crystal  case  theory  remark  result
pristine Ru(0001)  reaction [C6H13S]* + RuO4 → [C6H13S]ORuO3* at a full inhibitor layer of hexanethiol (bound by HexSH → C6H13S* + ½ H2; 5.7 per nm²), 1.57 nm² supercell, gas pressure 10 Pa  transition-state theory on optB88-vdW//r2SCAN+rVV10  not checked against measurements; each molecule is taken to wait as the bound ion; from a constrained structure, not a true saddle; the adsorbed precursor is ionized, so this holds only at about one per cell; the top may be a constrained point on the way into the layer; with estimated vibrations  log10(net TOF / s⁻¹) at 150 °C, without competing reactions 0.5; log10(net TOF / s⁻¹) at 250 °C, without competing reactions -0.2; log10(net TOF / s⁻¹) at 350 °C, without competing reactions -2.2
amorphous Si3N4 film surface with NH2 and NH site densities of 4.3 and 4.3 nm⁻², respectively  reaction Mo(CO)6 → MoC6O6(NH2)* (in which the surface's Si-N bond parts, with what it took from the surface in brackets) at a full inhibitor layer of HCOOH (bound by HCOOH + NH2* → CHO2* + NH3; 4.3 per nm²), less one molecule per cell,, 1.16 nm² supercell, gas pressure 10 Pa  transition-state theory on optB88-vdW//r2SCAN+rVV10  not checked against measurements; an unconfirmed saddle; its edge-sharing tetrahedra may be unusually reactive; one patch of a glass that a learned potential made; the slab has a lower form; with estimated vibrations  log10(net TOF / s⁻¹) at 150 °C, without competing reactions -10.0; log10(net TOF / s⁻¹) at 250 °C, without competing reactions -8.5; log10(net TOF / s⁻¹) at 350 °C, without competing reactions -7.5
clean (100) surface of TiN  reaction [C2H3O2]* + MoCl5 → Cl* + [C2H3O2]MoCl4* at a full inhibitor layer of acetic acid (bound by AcOH → C2H3O2* + ½ H2; 5.6 per nm²), 1.78 nm² supercell, gas pressure 10 Pa  transition-state theory on rev-vdW-DF2//r2SCAN+rVV10  not checked against measurements; each molecule is taken to wait as the bound ion; from a constrained structure, not a true saddle; its electronic state is in doubt; the adsorbed precursor is ionized, so this holds only at about one per cell; the product can fall back, so it assumes a further step that takes 1 s; with estimated vibrations  log10(net TOF / s⁻¹) at 250 °C, without competing reactions -7.0; log10(net TOF / s⁻¹) at 400 °C, without competing reactions -8.6; log10(net TOF / s⁻¹) at 550 °C, without competing reactions -9.7
bare W(110)  reaction Mo(PhEt)2 → C16H19Mo* + H* (by C-H scission; Mo(PhEt)2 = bis(ethylbenzene)molybdenum) at a full inhibitor layer of bis(dimethylamino)dimethylsilane (bound by SiMe2(NMe2)2 → SiC4H12N* + C2H6N*; 1.3 per nm²), less one molecule per cell,, 1.48 nm² cell, gas at 10 Pa  transition-state theory on rev-vdW-DF2//r2SCAN+rVV10  not checked against measurements; a structure isn't fully relaxed; crowded by its periodic images; with estimated vibrations  log10(net TOF / s⁻¹) at 150 °C, without competing reactions 4.2; log10(net TOF / s⁻¹) at 250 °C, without competing reactions 4.1; log10(net TOF / s⁻¹) at 350 °C, without competing reactions 4.1
a-SiO2 (4.1 OH/nm²)  reaction O-H* + Hf(MeCp)2Me(OMe) → O-Hf(MeCp)2Me* + MeOH (Hf(MeCp)2Me(OMe) = methoxo(methyl)bis(methylcyclopentadienyl)hafnium) at a full inhibitor layer of (dimethylamino)trimethylsilane (bound by SiMe3(NMe2) + H* → SiC3H9* + C2H7N; 2.8 per nm²), less one molecule per cell,, 1.45 nm² supercell, gas pressure 10 Pa  transition-state theory on HSE06-D3(BJ)//r2SCAN+rVV10  not checked against measurements; an unconfirmed saddle; one patch of a glass that a learned potential made; the separated products may be too high; the slab has a lower form; with estimated vibrations  log10(net TOF / s⁻¹) at 150 °C, without competing reactions -2.2; log10(net TOF / s⁻¹) at 250 °C, without competing reactions -2.3; log10(net TOF / s⁻¹) at 350 °C, without competing reactions -2.5
amorphous Al2O3 with 7.2 OH per nm²  reaction C11H19O2* + H* → Hthd at a full inhibitor layer of 2,2,6,6-tetramethyl-3,5-heptanedione (enol) (bound by Hthd + OH* → C11H19O2* + H2O; 1.8 per nm²), 1.11 nm² cell  transition-state theory on optB88-vdW//r2SCAN+rVV10  r2SCAN+rVV10 missed its lab check on layers' densities and losses; crowded by its periodic images; one patch of a glass that a learned potential made; the slab has a lower form  log10(net TOF / s⁻¹) at 150 °C, without competing reactions -17.9; log10(net TOF / s⁻¹) at 250 °C, without competing reactions -10.9; log10(net TOF / s⁻¹) at 350 °C, without competing reactions -6.2; log10(net TOF / s⁻¹) at 450 °C, without competing reactions -2.8
amorphous HfO2 with 6.7 OH per nm²  reaction HfCl4 → HfCl3* + Cl* at a full inhibitor layer of acetic acid (bound by AcOH + OH* → C2H3O2* + H2O; 6.7 per nm²), less one molecule per cell,, 1.19 nm² cell, gas at 10 Pa  transition-state theory on optB88-vdW//r2SCAN+rVV10  not checked against measurements; one patch of a glass that a learned potential made; the product can fall back, so it assumes a further step that takes 1 s; with estimated vibrations  log10(net TOF / s⁻¹) at 150 °C, without competing reactions -14.0; log10(net TOF / s⁻¹) at 250 °C, without competing reactions -11.2; log10(net TOF / s⁻¹) at 350 °C, without competing reactions -10.2
bare Cu(111)  reaction Ru(EtCp)2 → Ru(EtCp)* + EtCp* (Ru(EtCp)2 = bis(ethylcyclopentadienyl)ruthenium) at a full inhibitor layer of acetic acid (bound by AcOH → C2H3O2* + ½ H2; 6.7 per nm²), less one molecule per cell,, 1.48 nm² cell, gas at 10 Pa  transition-state theory on rev-vdW-DF2//r2SCAN+rVV10  not checked against measurements; a product has no bond to the surface, and might desorb; an unconfirmed saddle; the inhibitors move aside, over an unknown barrier; the product can fall back, so it assumes a further step that takes 1 s; with estimated vibrations  log10(net TOF / s⁻¹) at 150 °C, without competing reactions -37.2; log10(net TOF / s⁻¹) at 250 °C, without competing reactions -31.6; log10(net TOF / s⁻¹) at 350 °C, without competing reactions -28.6
amorphous Ta2O5 with 4.7 OH per nm²  reaction O-H* + Ru(EtCp)2 → O-Ru(EtCp)* + EtCpH (Ru(EtCp)2 = bis(ethylcyclopentadienyl)ruthenium) at a full inhibitor layer of butanethiol (bound by BuSH + OH* → C4H9S* + H2O; 3.1 per nm²), 1.27 nm² cell, gas at 10 Pa  transition-state theory on r2SCAN+rVV10  not checked against measurements; from a constrained structure, not a true saddle; one patch of a glass that a learned potential made; the separated products may be too high; the slab has a lower form; with estimated vibrations  log10(net TOF / s⁻¹) at 150 °C, without competing reactions -11.1; log10(net TOF / s⁻¹) at 250 °C, without competing reactions -9.4; log10(net TOF / s⁻¹) at 350 °C, without competing reactions -8.2
pristine Mo(110)  reaction Mo(PhEt)2 → Mo(PhEt)* + PhEt* (Mo(PhEt)2 = bis(ethylbenzene)molybdenum) at a full inhibitor layer of pyridine (bound by pyridine → C5H4N* + ½ H2; 4.6 per nm²), 1.54 nm² supercell, gas pressure 10 Pa  transition-state theory on rev-vdW-DF2//r2SCAN+rVV10  not checked against measurements; a structure isn't fully relaxed; a surface atom is drawn up, over an unknown barrier; from a constrained structure, not a true saddle; the final products' energy is unknown; with estimated vibrations  log10(net TOF / s⁻¹) at 150 °C, without competing reactions -75.6; log10(net TOF / s⁻¹) at 250 °C, without competing reactions -61.3; log10(net TOF / s⁻¹) at 350 °C, without competing reactions -51.6